First-principles data

HSE06 + Boltzmann transport with a constant mean free path gives base-centered orthorhombic (BCO) nitinol (r2SCAN-relaxed structure, a < c < b) (remark: the same calculation in r2SCAN missed its lab check) a low-field Hall coefficient R$_0$ for H ∥ a at T = 295 K of -5.66 ×10⁻¹⁰ m³/C, an ordinary Hall effect (OHE) coefficient in a weak b-axis magnetic field at 295 K (negative for electrons) of 1.49 ×10⁻¹⁰ m³/C, an initial slope dρ_H/dB of the ordinary Hall resistivity at 295 K for B ∥ c (negative if electron-like) of -5.16 ×10⁻¹⁰ m³/C and an ordinary Hall coefficient R$_0$ in the weak-field limit at 295 K, averaged over directions (negative for electron-like carriers) of -3.11 ×10⁻¹⁰ m³/C. HSE06 + Boltzmann transport with a constant relaxation time predicts that copper diselenide (No. 58) (r²SCAN geometry, c < a < b setting) (remark: the same calculation in r2SCAN missed its lab check on Hall coefficients for a constant mean free path) has a low-field Hall coefficient R$_0$ for H ∥ a at T = 295 K of 1.65 ×10⁻¹⁰ m³/C, an ordinary Hall effect (OHE) coefficient in a weak b-axis magnetic field at 295 K (negative for electrons) of 2.27 ×10⁻¹⁰ m³/C, an initial slope dρ_H/dB of the ordinary Hall resistivity at 295 K for B ∥ c (negative if electron-like) of 3.68 ×10⁻¹⁰ m³/C and an ordinary Hall coefficient R$_0$ in the weak-field limit at 295 K, averaged over directions (negative for electron-like carriers) of 2.53 ×10⁻¹⁰ m³/C. r2SCAN + Boltzmann transport with a constant mean free path predicts that C15 Laves phase BaPd$_2$ (geometry optimized at the r²SCAN level) (remark: this method missed its lab check; the mean Hall coefficient's sign depends on the scattering that is assumed) has an initial slope dρ_H/dB of the ordinary Hall resistivity at 295 K (negative if electron-like) of -35.2 ×10⁻¹⁰ m³/C. r2SCAN + Boltzmann transport with a constant mean free path gives GaHf$_2$ (No. 140) (geometry optimized at the r²SCAN level) (remark: this method missed its lab check) a low-field Hall coefficient R$_0$ for H ∥ a at T = 295 K of 0.164 ×10⁻¹⁰ m³/C, an initial slope dρ_H/dB of the ordinary Hall resistivity at 295 K for B ∥ c (negative if electron-like) of 6.12 ×10⁻¹⁰ m³/C and an ordinary Hall coefficient R$_0$ in the weak-field limit at 295 K, averaged over directions (negative for electron-like carriers) of 2.15 ×10⁻¹⁰ m³/C. r2SCAN + Boltzmann transport with a constant relaxation time gives BCl$_6$Sc$_4$ (No. 55) (r²SCAN geometry, c < a < b setting) (remark: this method missed its lab check on Hall coefficients for a constant mean free path; so anisotropic that a polycrystal's value can lie far from the mean) a low-field Hall coefficient R$_0$ for H ∥ a at T = 295 K of -13.7 ×10⁻¹⁰ m³/C, an ordinary Hall effect (OHE) coefficient in a weak b-axis magnetic field at 295 K (negative for electrons) of -13.7 ×10⁻¹⁰ m³/C, an initial slope dρ_H/dB of the ordinary Hall resistivity at 295 K for B ∥ c (negative if electron-like) of -98.7 ×10⁻¹⁰ m³/C and an ordinary Hall coefficient R$_0$ in the weak-field limit at 295 K, averaged over directions (negative for electron-like carriers) of -42.1 ×10⁻¹⁰ m³/C. r2SCAN + Boltzmann transport with a constant mean free path predicts that CaInPt (No. 62) (structure optimized with r2SCAN, axes chosen so that c > a > b) (remark: this method missed its lab check; so anisotropic that a polycrystal's value can lie far from the mean) has a low-field Hall coefficient R$_0$ for H ∥ a at T = 295 K of 3.27 ×10⁻¹⁰ m³/C, an ordinary Hall effect (OHE) coefficient in a weak b-axis magnetic field at 295 K (negative for electrons) of -3.02 ×10⁻¹⁰ m³/C, an initial slope dρ_H/dB of the ordinary Hall resistivity at 295 K for B ∥ c (negative if electron-like) of 2.55 ×10⁻¹⁰ m³/C and an ordinary Hall coefficient R$_0$ in the weak-field limit at 295 K, averaged over directions (negative for electron-like carriers) of 0.935 ×10⁻¹⁰ m³/C. r2SCAN + Boltzmann transport with a constant relaxation time gives Ag$_5$O$_6$Pb$_2$ (No. 162) (geometry optimized at the r²SCAN level) (remark: this method missed its lab check on Hall coefficients for a constant mean free path) a low-field Hall coefficient R$_0$ for H ∥ a at T = 295 K of -6.63 ×10⁻¹⁰ m³/C, an initial slope dρ_H/dB of the ordinary Hall resistivity at 295 K for B ∥ c (negative if electron-like) of -12.8 ×10⁻¹⁰ m³/C and an ordinary Hall coefficient R$_0$ in the weak-field limit at 295 K, averaged over directions (negative for electron-like carriers) of -8.68 ×10⁻¹⁰ m³/C. r2SCAN with spin–orbit coupling + Boltzmann transport with a constant relaxation time predicts that CaPd5 (P6/mmm) (r2SCAN structure) (remark: the same calculation in r2SCAN missed its lab check on Hall coefficients for a constant mean free path; the mean Hall coefficient's sign depends on the scattering that is assumed) has a low-field Hall coefficient R$_0$ for H ∥ a at T = 295 K of -1.19 ×10⁻¹⁰ m³/C, an initial slope dρ_H/dB of the ordinary Hall resistivity at 295 K for B ∥ c (negative if electron-like) of 0.151 ×10⁻¹⁰ m³/C and an ordinary Hall coefficient R$_0$ in the weak-field limit at 295 K, averaged over directions (negative for electron-like carriers) of -0.745 ×10⁻¹⁰ m³/C. PBEsol + Boltzmann transport with a constant mean free path predicts that Tl$_5$Y$_3$ (No. 63) (structure optimized with r2SCAN, axes chosen so that c > a > b) (remark: the same calculation in r2SCAN missed its lab check; a component's sign depends on the scattering that is assumed) has a low-field Hall coefficient R$_0$ for H ∥ a at T = 295 K of 2.52 ×10⁻¹⁰ m³/C, an ordinary Hall effect (OHE) coefficient in a weak b-axis magnetic field at 295 K (negative for electrons) of -5.47 ×10⁻¹⁰ m³/C, an initial slope dρ_H/dB of the ordinary Hall resistivity at 295 K for B ∥ c (negative if electron-like) of -3.06 ×10⁻¹⁰ m³/C and an ordinary Hall coefficient R$_0$ in the weak-field limit at 295 K, averaged over directions (negative for electron-like carriers) of -2.00 ×10⁻¹⁰ m³/C. r2SCAN with spin–orbit coupling + Boltzmann transport with a constant mean free path gives Hf$_2$Zn (No. 139) (geometry optimized at the r²SCAN level) (remark: the same calculation in r2SCAN missed its lab check) a low-field Hall coefficient R$_0$ for H ∥ a at T = 295 K of -3.62 ×10⁻¹⁰ m³/C, an initial slope dρ_H/dB of the ordinary Hall resistivity at 295 K for B ∥ c (negative if electron-like) of -1.96 ×10⁻¹⁰ m³/C and an ordinary Hall coefficient R$_0$ in the weak-field limit at 295 K, averaged over directions (negative for electron-like carriers) of -3.07 ×10⁻¹⁰ m³/C. r2SCAN with spin–orbit coupling + Boltzmann transport with a constant relaxation time gives Co$_6$Ge$_6$Hf (No. 191) (geometry optimized at the r²SCAN level) (remark: the same calculation in r2SCAN missed its lab check on Hall coefficients for a constant mean free path; so anisotropic that a polycrystal's value can lie far from the mean) a low-field Hall coefficient R$_0$ for H ∥ a at T = 295 K of 2.10 ×10⁻¹⁰ m³/C, an initial slope dρ_H/dB of the ordinary Hall resistivity at 295 K for B ∥ c (negative if electron-like) of 5.97 ×10⁻¹⁰ m³/C and an ordinary Hall coefficient R$_0$ in the weak-field limit at 295 K, averaged over directions (negative for electron-like carriers) of 3.39 ×10⁻¹⁰ m³/C. HSE06 + Boltzmann transport with a constant relaxation time predicts that GeHfNi (No. 62) (structure optimized with r2SCAN, axes chosen so that c > a > b) (remark: the same calculation in r2SCAN missed its lab check on Hall coefficients for a constant mean free path; its Fermi surface is small, so slight doping could change this greatly; so anisotropic that a polycrystal's value can lie far from the mean) has a low-field Hall coefficient R$_0$ for H ∥ a at T = 295 K of -258 ×10⁻¹⁰ m³/C, an ordinary Hall effect (OHE) coefficient in a weak b-axis magnetic field at 295 K (negative for electrons) of 61.3 ×10⁻¹⁰ m³/C, an initial slope dρ_H/dB of the ordinary Hall resistivity at 295 K for B ∥ c (negative if electron-like) of 127 ×10⁻¹⁰ m³/C and an ordinary Hall coefficient R$_0$ in the weak-field limit at 295 K, averaged over directions (negative for electron-like carriers) of -23.3 ×10⁻¹⁰ m³/C. HSE06 + Boltzmann transport with a constant mean free path predicts that AsNb$_3$Te$_3$ (No. 176) (geometry optimized at the r²SCAN level) (remark: the same calculation in r2SCAN missed its lab check; so anisotropic that a polycrystal's value can lie far from the mean) has a low-field Hall coefficient R$_0$ for H ∥ a at T = 295 K of -13.9 ×10⁻¹⁰ m³/C, an initial slope dρ_H/dB of the ordinary Hall resistivity at 295 K for B ∥ c (negative if electron-like) of -33.5 ×10⁻¹⁰ m³/C and an ordinary Hall coefficient R$_0$ in the weak-field limit at 295 K, averaged over directions (negative for electron-like carriers) of -20.4 ×10⁻¹⁰ m³/C. PBEsol + Boltzmann transport with a constant relaxation time gives rock salt indium monotelluride (geometry optimized at the r²SCAN level) (remark: the same calculation in r2SCAN missed its lab check on Hall coefficients for a constant mean free path; without dispersion, so weakly bound layers or chains may lie too far apart) an initial slope dρ_H/dB of the ordinary Hall resistivity at 295 K (negative if electron-like) of -3.48 ×10⁻¹⁰ m³/C. HSE06 + Boltzmann transport with a constant mean free path predicts that Au$_6$Ga$_3$Sr$_2$ (No. 167) (geometry optimized at the r²SCAN level) (remark: the same calculation in r2SCAN missed its lab check) has a low-field Hall coefficient R$_0$ for H ∥ a at T = 295 K of -11.3 ×10⁻¹⁰ m³/C, an initial slope dρ_H/dB of the ordinary Hall resistivity at 295 K for B ∥ c (negative if electron-like) of -6.17 ×10⁻¹⁰ m³/C and an ordinary Hall coefficient R$_0$ in the weak-field limit at 295 K, averaged over directions (negative for electron-like carriers) of -9.59 ×10⁻¹⁰ m³/C. HSE06 + Boltzmann transport with a constant mean free path predicts that AuCaSn (No. 44) (r²SCAN geometry, a < b < c setting) (remark: the same calculation in r2SCAN missed its lab check; a component's sign depends on the scattering that is assumed; so anisotropic that a polycrystal's value can lie far from the mean) has a low-field Hall coefficient R$_0$ for H ∥ a at T = 295 K of -5.85 ×10⁻¹⁰ m³/C, an ordinary Hall effect (OHE) coefficient in a weak b-axis magnetic field at 295 K (negative for electrons) of 16.8 ×10⁻¹⁰ m³/C, an initial slope dρ_H/dB of the ordinary Hall resistivity at 295 K for B ∥ c (negative if electron-like) of -8.55 ×10⁻¹⁰ m³/C and an ordinary Hall coefficient R$_0$ in the weak-field limit at 295 K, averaged over directions (negative for electron-like carriers) of 0.807 ×10⁻¹⁰ m³/C.